Calculated properties

With RPBE on r2SCAN geometries, we obtain for P on Ru's site in amorphous Ru50Ti50 (mean over sites) (remark: the same calculation in r2SCAN missed its lab check; a learned potential made the glass; sites were chosen for an easy hop of the host's atom) an activation energy of the vacancy hop relative to that of Ru itself (difference in barriers minus vacancy binding) of -0.32 eV.

With HSE06 ΔSCF on r2SCAN+rVV10 geometries, we obtain for a Si atom (bonded to O and 3 C) of intact adsorbed SiMe3(OMe) on bare, unpassivated (-111) surface of the monoclinic polymorph of HfO$_{2}$ (adsorbed at a surface density of 0.76 × 10¹⁴ per cm²) (remark: not checked against measurements) a core-level Si 2p3/2 binding-energy shift (relative to Si bonded to O and 3 C in gaseous SiMe3(OMe)) of 0.50 eV.

Calculations on the surface dissociation step CHC(C)N* + * → CHCC* + N* on Co/Si-terminated CoSi$_{2}$(110) with harmonic transition-state theory on rev-vdW-DF2 (remark: this method missed its lab check on barriers) yield a lg(k$_{fwd}$/s⁻¹) at 200 °C of -0.4, a lg(k$_{fwd}$/s⁻¹) at 300 °C of 2.1, a lg(k$_{fwd}$/s⁻¹) at 400 °C of 3.8 and a log10 of the reverse rate constant in s⁻¹ at 300 °C, per site at unit coverages of 8.2.

With hybrid DFT (HSE06), we obtain for a substitutional Li impurity at the Ga site (Li$_\text{Ga}$) in β-Ga$_{2}$O$_{3}$ in No. 12 (charge +1, spin 3/2, on the Ga site with 4 O at a mean 1.84 Å, about Cs symmetry, nucleus: Ga with 4 O at 1.83 to 1.86 Å, 5.33 Å from the atom with the most spin) (remark: the ground state is unsure) a ⁶⁹Ga quadrupole coupling constant of -16.8 MHz, a quadrupolar asymmetry parameter η$_{Q}$ of 0.87, a net unpaired spin inside the atomic Voronoi polyhedron of -0.004 electrons, a s-orbital spin population in the atom's PAW sphere of -0.002 electrons, a N$_{p}$↑ − N$_{p}$↓ in the atom's PAW sphere of -0.004 electrons and a d-orbital spin population in the atom's PAW sphere of 0.001 electrons.

Calculations on an In atom (bonded to 5 O and 1 H; to 6 O without the defect; 1.92 Å from the defect) at an O vacancy holding two H (charge 0; as two H on metals; the missing O was bonded to 1 In and 2 Ga; nearest metals Ga at 2.0 Å, Ga at 2.2 Å, In at 2.3 Å, Ga at 2.8 Å and Ga at 3.5 Å) in amorphous In-Ga mixed oxide with a molar In-to-Ga ratio of 1:2 with DFT (r2SCAN) (remark: not checked against measurements; a learned potential made the glass; with the core hole its sign may differ) yield an initial-state chemical shift of the In 1s binding energy from its mean in the defect-free film of -0.37 eV and an initial-state In 1s core-level binding energy shift relative to the same atom in the defect-free structure of 0.28 eV.

Calculations on the gas-phase ion-pair formation e⁻ + V(iPr)Cl3 → V(iPr)Cl2⁺ + Cl⁻ + e⁻ with CCSD(T)//ωB97X-D3(BJ) (remark: not checked against measurements; some of this molecule's thresholds have a large triples correction) yield a thermochemical reaction threshold ΔE(0 K) of 7.87 eV.

With r2SCAN+rVV10, we obtain for P at the coincidence interface of Ru(0001) with two sheets of graphene (one solute atom per 0.82 nm², matched at 13:16 surface cells, rotated by 13.9°, graphene strained by -1% and -1%) (remark: the same calculation in r2SCAN missed its lab check; an idealized interface, with no sites tried inside the graphene) a Rice–Wang ΔW$_{sep}$ per solute atom (solute on the graphene fracture surface, < 0 if embrittling) of 4.94 eV and a change in the work of separation per unit interface area, solute segregated to the graphene fracture surface of 0.97 J/m².

Calculations on a vacancy of Ge in rutile GeO2 in P42/mnm (net spin 2 μB at charge 0 and 1 μB at charge -1) with HISS (remark: the same atoms are lower as another defect; such barriers missed their lab check, and real ones can be far lower) yield a classical thermal barrier for electron capture from the 1D configuration-coordinate model, starting charge state 0 of 0.19 eV, a ΔE$_{b}$ for e⁻ capture (Marcus), initial charge state 0 of 0.27 eV, a classical hole-capture energy barrier from the crossing of the configuration-coordinate curves, initial charge -1 of 0.27 eV and an E$_{b}$ (Marcus), hole capture, q = -1 of 0.11 eV.

With harmonic transition-state theory on optB88-vdW//rev-vdW-DF2, we obtain for the reaction SiH4* → SiH3* + H* on Si-terminated Mo3Si(110) precovered with 3.7 N(CH3)2 per nm² (1.35 nm² cell) (remark: the same calculation in rev-vdW-DF2 missed its lab check on clean surfaces' barriers; the layer rearranges into a higher form than its reference, and a lower one may exist; the search may have missed a lower arrangement of the layer) a lg(k$_{fwd}$/s⁻¹) at 200 °C of 9.4, a lg(k$_{fwd}$/s⁻¹) at 300 °C of 10.1, a lg(k$_{fwd}$/s⁻¹) at 400 °C of 10.6, a log10 of the reverse rate constant in s⁻¹ at 300 °C, per site at unit coverages of 13.1 and a log10 of the probability of reaction per impinging gas molecule at 300 °C, provided the layer does not block it of 0.0.

With hybrid DFT (HSE06), we obtain for C_O + H near the a-Al$_{2}$O$_{3}$/bixbyite-In$_{2}$O$_{3}$(001) interface (distance to interface 1: 2.5 Å, bixbyite In$_{2}$O$_{3}$ side) (remark: one site in one model) an integrated spin density in charge state +1 of 0.00 μ_B.

With DFT (r2SCAN), we obtain for silicon dangling bond backed by one germanium, one oxygen and one silicon atom near the interface of HfO$_{2}$/SiO$_{2}$ on Si$_{0.5}$Ge$_{0.5}$(001) strained to the silicon lattice (0.7 Å into the Si0.5Ge0.5 from interface 1, the upper (001) face of Si0.5Ge0.5 against SiO2, total charge +1, reaction: Si-H + H on an anion → bare Si + H2) (remark: one path at one site in one model; the same calculation in HSE06 missed its lab check) an E$_{a}$,fwd of 0.18 eV, a reverse energy barrier of 0.28 eV and a ΔE$_{rxn}$ of -0.10 eV.

Calculations on an extra Ni atom in amorphous LaAlO3 (charge 0, mean over cells) with DFT (r2SCAN) (remark: a learned potential made the glass) yield a Bader charge of Ni at the transition state of migration of 0.32 e, a total spin moment at the transition state (TS) of the hop of 0.0 μ_B, a distance between Ni and the closest neighboring atom in the activated state of migration of 1.92 Å and a strain energy of the amorphous host at the migration saddle point of 0.86 eV.